First-principles data

1. CoRu5Ta4 (space group C2/m): GAM (remark: doubtful: it includes the strain energy of another functional's geometry) energy of formation -0.25 eV per atom
2. Ag3NaSSe3Zr (space group R3m): HSE06 energy of formation -0.87 eV per atom
3. AuHfIn (space group I4/mmm): r2SCAN+SOC (remark: doubtful: it includes the strain energy of another functional's geometry) energy of formation -0.42 eV per atom
4. HgK2Se4Sn (space group I-42m): PBEsol energy of formation -0.72 eV per atom
5. Cl2CoO8 (space group R-3): r2SCAN+rVV10 energy of formation -0.20 eV per atom
6. P4PtSi4 (space group P1): SevenNet-l3i5 (machine-learned potential) energy of formation -0.35 eV per atom
7. Al2Cu3InY3 (space group Amm2): r2SCAN energy of formation -0.50 eV per atom
8. Cs2AgCuBr6 (space group I4/mmm): PBEsol energy of formation -1.08 eV per atom
9. P2S6Ti (space group R3): PET-MAD-S 1.6+D3(BJ) (machine-learned potential) energy of formation -0.77 eV per atom
10. Pb8Se3S3 (space group C2/m): HSE06 energy of formation -0.35 eV per atom
11. Si3VW4 (space group I4/mcm): rev-vdW-DF2 (remark: doubtful: it includes the strain energy of another functional's geometry) energy of formation -0.25 eV per atom
12. CdSn6Te8Zn (space group I4/mmm): PBEsol energy of formation -0.25 eV per atom